According to r2SCAN+rVV10, bis(cyclopentadienyl)dihydridomolybdenum adsorbed on a full inhibitor layer of acetic acid (bound by AcOH → C2H3O2* + ½ H2; 5.6 per nm²) on bare (100) face of TiN (1.78 nm² surface unit cell) has a d_min(Mo_molecule–H_inhibitor) of 2.94 Å, a height of the precursor Mo atom above the topmost heavy atom of the undisturbed layer of 2.7 Å and a net Bader charge on the adsorbed molecule of 0.04 e.